DFT results

crystal  symmetry  functional  result
Ca3Zn2In2  Cmmm  r²SCAN  imaginary part of the interband dielectric function at 0.5 eV 58; imaginary part of the interband dielectric function at 0.75 eV 29; imaginary part of the interband dielectric function at 1 eV 22; imaginary part of the interband dielectric function at 1.25 eV 20; imaginary part of the interband dielectric function at 1.5 eV 17; imaginary part of the interband dielectric function at 2 eV 9.0
HfCo₆P₄  P-6m2  r²SCAN  imaginary part of the interband dielectric function at 3 eV 15; imaginary part of the interband dielectric function at 5 eV 9.8
Pd2AuSb  Fm-3m  r²SCAN  imaginary part of the interband dielectric function at 0.5 eV 38; imaginary part of the interband dielectric function at 0.75 eV 27; imaginary part of the interband dielectric function at 1 eV 18; imaginary part of the interband dielectric function at 1.25 eV 17; imaginary part of the interband dielectric function at 1.5 eV 11; imaginary part of the interband dielectric function at 2 eV 17
Y₆Ge₂As₃Se  C2/m  r²SCAN  imaginary part of the interband dielectric function at 3 eV 8.5; imaginary part of the interband dielectric function at 5 eV 8.6
Y₄BSeS₂  I-4m2  r²SCAN  imaginary part of the interband dielectric function at 0.5 eV 16; imaginary part of the interband dielectric function at 0.75 eV 8.6; imaginary part of the interband dielectric function at 1 eV 11; imaginary part of the interband dielectric function at 1.25 eV 16; imaginary part of the interband dielectric function at 1.5 eV 11; imaginary part of the interband dielectric function at 2 eV 6.5
MgAl₂Ge₂  P-3m1  r²SCAN  imaginary part of the interband dielectric function at 3 eV 41; imaginary part of the interband dielectric function at 5 eV 8.3
MnPd₃  I4/mmm  r²SCAN  imaginary part of the interband dielectric function at 0.5 eV 69; imaginary part of the interband dielectric function at 0.75 eV 49; imaginary part of the interband dielectric function at 1 eV 39; imaginary part of the interband dielectric function at 1.25 eV 32; imaginary part of the interband dielectric function at 1.5 eV 22; imaginary part of the interband dielectric function at 2 eV 26
YSc₂Cu₄Si₄  Immm  r²SCAN  imaginary part of the interband dielectric function at 0.5 eV 35; imaginary part of the interband dielectric function at 0.75 eV 22; imaginary part of the interband dielectric function at 1 eV 18; imaginary part of the interband dielectric function at 1.25 eV 16; imaginary part of the interband dielectric function at 1.5 eV 17; imaginary part of the interband dielectric function at 2 eV 21
Y₂Rh₂Sb  Immm  r²SCAN  imaginary part of the interband dielectric function at 3 eV 16; imaginary part of the interband dielectric function at 5 eV 8.5
NiP4  C2/m  r²SCAN  imaginary part of the interband dielectric function at 0.5 eV 68; imaginary part of the interband dielectric function at 0.75 eV 34; imaginary part of the interband dielectric function at 1 eV 21; imaginary part of the interband dielectric function at 1.25 eV 17; imaginary part of the interband dielectric function at 1.5 eV 14; imaginary part of the interband dielectric function at 2 eV 12
Ca₃Pt₃In  Cmcm  r²SCAN  imaginary part of the interband dielectric function at 0.5 eV 63; imaginary part of the interband dielectric function at 0.75 eV 41; imaginary part of the interband dielectric function at 1 eV 35; imaginary part of the interband dielectric function at 1.25 eV 23; imaginary part of the interband dielectric function at 1.5 eV 14; imaginary part of the interband dielectric function at 2 eV 10
TiMo₅  C2/m  r²SCAN  imaginary part of the interband dielectric function at 0.5 eV 93; imaginary part of the interband dielectric function at 0.75 eV 64; imaginary part of the interband dielectric function at 1 eV 52; imaginary part of the interband dielectric function at 1.25 eV 43; imaginary part of the interband dielectric function at 1.5 eV 35; imaginary part of the interband dielectric function at 2 eV 27
SrZn₂Ga  Amm2  r²SCAN  imaginary part of the interband dielectric function at 3 eV 12; imaginary part of the interband dielectric function at 5 eV 4.2
Hf₃Pd₁₂Al  P4/mmm  r²SCAN  imaginary part of the interband dielectric function at 3 eV 21; imaginary part of the interband dielectric function at 5 eV 7.8
TaV4Mo5  P4/mmm  r²SCAN  imaginary part of the interband dielectric function at 3 eV 23; imaginary part of the interband dielectric function at 5 eV 15
VMo₂Rh₉  P4/mmm  r²SCAN  imaginary part of the interband dielectric function at 0.5 eV 45; imaginary part of the interband dielectric function at 0.75 eV 72; imaginary part of the interband dielectric function at 1 eV 97; imaginary part of the interband dielectric function at 1.25 eV 79; imaginary part of the interband dielectric function at 1.5 eV 66; imaginary part of the interband dielectric function at 2 eV 65
CaLa₃Y₂Se₆  C2/m  r²SCAN+rVV10  imaginary part of the interband dielectric function at 0.5 eV 43; imaginary part of the interband dielectric function at 0.75 eV 9.5; imaginary part of the interband dielectric function at 1 eV 3.7; imaginary part of the interband dielectric function at 1.25 eV 2.2; imaginary part of the interband dielectric function at 1.5 eV 1.8; imaginary part of the interband dielectric function at 2 eV 3.0
BaPt5Ga3  Cmcm  r²SCAN  imaginary part of the interband dielectric function at 3 eV 11; imaginary part of the interband dielectric function at 5 eV 5.3
Ca₃Ir₂Si₃  Cmcm  r²SCAN  imaginary part of the interband dielectric function at 0.5 eV 84; imaginary part of the interband dielectric function at 0.75 eV 45; imaginary part of the interband dielectric function at 1 eV 25; imaginary part of the interband dielectric function at 1.25 eV 15; imaginary part of the interband dielectric function at 1.5 eV 10; imaginary part of the interband dielectric function at 2 eV 11
Co8Pd  I4/mmm  r²SCAN  imaginary part of the interband dielectric function at 0.5 eV 72; imaginary part of the interband dielectric function at 0.75 eV 44; imaginary part of the interband dielectric function at 1 eV 36; imaginary part of the interband dielectric function at 1.25 eV 28; imaginary part of the interband dielectric function at 1.5 eV 22; imaginary part of the interband dielectric function at 2 eV 21
Ba₄Pt₃Ga  Pmm2  r²SCAN  imaginary part of the interband dielectric function at 0.5 eV 35; imaginary part of the interband dielectric function at 0.75 eV 21; imaginary part of the interband dielectric function at 1 eV 16; imaginary part of the interband dielectric function at 1.25 eV 13; imaginary part of the interband dielectric function at 1.5 eV 14; imaginary part of the interband dielectric function at 2 eV 14
PdPtCu₃  C2/m  r²SCAN  imaginary part of the interband dielectric function at 0.5 eV 51; imaginary part of the interband dielectric function at 0.75 eV 42; imaginary part of the interband dielectric function at 1 eV 40; imaginary part of the interband dielectric function at 1.25 eV 39; imaginary part of the interband dielectric function at 1.5 eV 29; imaginary part of the interband dielectric function at 2 eV 18
TiV2C3  C2/m  r²SCAN  imaginary part of the interband dielectric function at 3 eV 17; imaginary part of the interband dielectric function at 5 eV 13
La₂NiP₂  P6₃/mmc  r²SCAN  imaginary part of the interband dielectric function at 0.5 eV 4.0; imaginary part of the interband dielectric function at 0.75 eV 6.5; imaginary part of the interband dielectric function at 1 eV 17; imaginary part of the interband dielectric function at 1.25 eV 12; imaginary part of the interband dielectric function at 1.5 eV 12; imaginary part of the interband dielectric function at 2 eV 17
CaPd₄In₃  P4/mmm  r²SCAN  imaginary part of the interband dielectric function at 0.5 eV 38; imaginary part of the interband dielectric function at 0.75 eV 20; imaginary part of the interband dielectric function at 1 eV 8.6; imaginary part of the interband dielectric function at 1.25 eV 5.7; imaginary part of the interband dielectric function at 1.5 eV 4.7; imaginary part of the interband dielectric function at 2 eV 10
TaNb₃Ga₂C₂  P3m1  r²SCAN  imaginary part of the interband dielectric function at 0.5 eV 27; imaginary part of the interband dielectric function at 0.75 eV 28; imaginary part of the interband dielectric function at 1 eV 25; imaginary part of the interband dielectric function at 1.25 eV 24; imaginary part of the interband dielectric function at 1.5 eV 18; imaginary part of the interband dielectric function at 2 eV 17
PdPt₉Sb₂  P4/mmm  r²SCAN  imaginary part of the interband dielectric function at 3 eV 18; imaginary part of the interband dielectric function at 5 eV 6.7
CaPd5As2  Immm  r²SCAN  imaginary part of the interband dielectric function at 0.5 eV 74; imaginary part of the interband dielectric function at 0.75 eV 45; imaginary part of the interband dielectric function at 1 eV 26; imaginary part of the interband dielectric function at 1.25 eV 18; imaginary part of the interband dielectric function at 1.5 eV 16; imaginary part of the interband dielectric function at 2 eV 15
Sn₃TeSe₂  Immm  r²SCAN+rVV10  imaginary part of the interband dielectric function at 3 eV 17; imaginary part of the interband dielectric function at 5 eV 3.3
Fe₇GaN₂  Fm-3m  r²SCAN  imaginary part of the interband dielectric function at 3 eV 16; imaginary part of the interband dielectric function at 5 eV 9.2
Ni₂GaSi  P4/mmm  r²SCAN  imaginary part of the interband dielectric function at 3 eV 11; imaginary part of the interband dielectric function at 5 eV 9.7
Sc₆AsN₂S₃  C2/m  r²SCAN  imaginary part of the interband dielectric function at 3 eV 5.3; imaginary part of the interband dielectric function at 5 eV 8.2